| compound | space group | case | functional | result | experiment |
|---|---|---|---|---|---|
| Hf3Si2 | P4/mbm | no spin | r2SCAN meta-GGA | ρ_calc 10.96 g/cm3; E_coh 6.53 eV/atom; density of states at the Fermi energy 0.636 per eV per atom | Hf3Si2 (U3Si2 type, P4/mbm): density 10.92 g/cm³ |
| rhombohedral FeCrO3 | R-3 | - | r2SCAN meta-GGA | ρ_calc 5.26 g/cm3; formation energy with respect to competing phases 10 meV/atom; E_coh 5.39 eV/atom | FeCrO3 (R-3c): density 5 g/cm³ |
| cubic Fe17Ni12 | I-43m | - | r2SCAN meta-GGA | ρ_calc 8.23 g/cm3; formation energy with respect to competing phases 78 meV/atom; E_coh 4.67 eV/atom; density of states at the Fermi energy 0.72 per eV per atom | - |
| tetragonal Cd2SiTe4 | I-42m | - | r2SCAN+rVV10 | ρ_calc 5.34 g/cm3; formation energy with respect to competing phases 12 meV/atom; E_coh 2.82 eV/atom | - |
| hexagonal K3Ir2H9 | P6_3/mmc | - | r2SCAN meta-GGA | ρ_calc 4.19 g/cm3; formation energy with respect to competing phases -1 meV/atom; E_coh 3.10 eV/atom | - |
| tetragonal LaCr4Al8 | I4/mmm | - | r2SCAN meta-GGA | ρ_calc 4.27 g/cm3; formation energy with respect to competing phases 9 meV/atom; E_coh 3.88 eV/atom; density of states at the Fermi energy 0.27 per eV per atom | - |
| SmCoAsO | P4/nmm | - | r2SCAN meta-GGA | ρ_calc 7.77 g/cm3; formation energy with respect to competing phases -30 meV/atom; density of states at the Fermi energy 0.23 per eV per atom | - |
| monoclinic Mg2AsF | P2_1/m | - | r2SCAN meta-GGA | ρ_calc 3.48 g/cm3; formation energy with respect to competing phases 142 meV/atom; E_coh 3.58 eV/atom | - |